First-principles data

1. Pt$_{3}$Zn$_{2}$ (10$\bar{1}$1) (space group R$\bar{3}$m), 4.8 Å thick film: hybrid DFT (HSE06) electronic density of states near the Fermi level (within about 0.2 eV) 0.483 states/eV per atom
2. GeNb (001) (space group P2$_{1}$3), 7.6 Å thick film: DFT (LDA) electronic density of states near the Fermi level (within about 0.2 eV) 0.629 states/eV per atom
3. TaRuSi (space group Pnma), (010) surface, 3.8 Å film: optB88-vdW electronic density of states near the Fermi level (within about 0.2 eV) 0.822 states/eV per atom
4. MgIrGe (space group P4/nmm), (100) surface, 12.2 Å film: SCAN+rVV10 electronic density of states near the Fermi level (within about 0.2 eV) 0.510 states/eV per atom
5. Ag$_{3}$Al$_{3}$Cu (110) (space group I4mm), 10.5 Å thick film: r2SCAN+rVV10 electronic density of states near the Fermi level (within about 0.2 eV) 0.242 states/eV per atom
6. Hf3TaS2Se6 (space group P2/m), sheet, 2 layers: r2SCAN+SOC (remark: doubtful) electronic density of states near the Fermi level (within about 0.2 eV) 0.346 states/eV per atom
7. GaSc$_{2}$Te (010) (space group Cmcm), 11.0 Å thick film: MS0 electronic density of states near the Fermi level (within about 0.2 eV) 0.788 states/eV per atom
8. Co2NiAl5 (space group I4mm), (100) surface, 5.9 Å film: DFT (r2SCAN) electronic density of states near the Fermi level (within about 0.2 eV) 0.563 states/eV per atom
9. IrNi$_{2}$Rh (100) (space group I$\bar{4}$m2), 5.4 Å thick film: hybrid DFT (HSE06) electronic density of states near the Fermi level (within about 0.2 eV) 0.938 states/eV per atom
10. Ag$_{2}$PtY (space group I4/mmm): DFT (r2SCAN) electronic density of states near the Fermi level (within about 0.2 eV) 0.303 states/eV per atom, mean Fermi speed 6.543 10⁵ m/s
11. MnTe$_{6}$Ti$_{2}$ (space group C2/m): rVV10 electronic density of states near the Fermi level (within about 0.2 eV) 0.553 states/eV per atom, DOS spin polarization near E$_{F}$ 20.47 %, Hill shear modulus 15.73 GPa, polycrystalline Young's modulus (Hill) 40.55 GPa, largest local magnetic moment (spin contribution) 3.124 μ_B, VRH Poisson's ratio 0.289
12. TiCoAl (space group Cmcm): DFT (r2SCAN) electronic density of states near the Fermi level (within about 0.2 eV) 0.604 states/eV per atom
13. Ag$_{2}$Al$_{4}$La$_{3}$, (001) slab, ~8 Å thick, indexed on the ordered crystal's axes, outermost Al replaced by Zn: hybrid DFT (HSE06) electronic density of states near the Fermi level (within about 0.2 eV) 0.617 states/eV per atom
14. Fe$_{10}$Si, (100) slab, thickness ≈ 10 Å, Ru substituted for the outermost Fe: optB88-vdW electronic density of states near the Fermi level (within about 0.2 eV) 1.042 states/eV per atom, DOS spin polarization near E$_{F}$ -4.18 %, largest local magnetic moment (spin contribution) 2.745 μ_B
15. VPt (space group P4/mmm), (110) surface, 5.7 Å film: DFT-PBEsol electronic density of states near the Fermi level (within about 0.2 eV) 1.097 states/eV per atom
16. BiLaNi$_{2}$Sb (100) (space group P4/nmm), 6.8 Å thick film: DFT (r2SCAN) electronic density of states near the Fermi level (within about 0.2 eV) 0.728 states/eV per atom
17. CaCu2Al (space group P63/mmc): DFT (LDA) electronic density of states near the Fermi level (within about 0.2 eV) 0.435 states/eV per atom
18. N$_{2}$ScZr (space group P4/mmm): DFT (LDA) electronic density of states near the Fermi level (within about 0.2 eV) 0.230 states/eV per atom, mean Fermi speed 8.700 10⁵ m/s
19. Te$_{2}$Zr (110) (space group C2/m), 10.7 Å thick film: hybrid DFT (HSE06) (remark: doubtful) electronic density of states near the Fermi level (within about 0.2 eV) 0.260 states/eV per atom
20. Au$_{2}$Cu$_{8}$Si (100) (space group C2/m), 6.3 Å thick film: DFT-PBEsol electronic density of states near the Fermi level (within about 0.2 eV) 0.380 states/eV per atom
21. La6GeSe5 (space group C2/m), (010) surface, 19.3 Å film: DFT (r2SCAN) electronic density of states near the Fermi level (within about 0.2 eV) 0.499 states/eV per atom
22. Mo$_{6}$NbW$_{3}$ (100) (space group P2$_{1}$/m), 14.9 Å thick film: DFT-PBEsol electronic density of states near the Fermi level (within about 0.2 eV) 0.734 states/eV per atom
23. Pt$_{3}$Te$_{2}$ (10$\bar{1}$1) (space group R32), 14.1 Å thick film: r2SCAN+SOC electronic density of states near the Fermi level (within about 0.2 eV) 0.400 states/eV per atom
24. MnP-type ZrTe (space group Pnma), (110) surface, 6.7 Å film: DFT (r2SCAN) (remark: doubtful: the cells may differ in a second way, such as a distortion that only some of them made, so their differences needn't come from the stated change) electronic density of states near the Fermi level (within about 0.2 eV) 0.612 states/eV per atom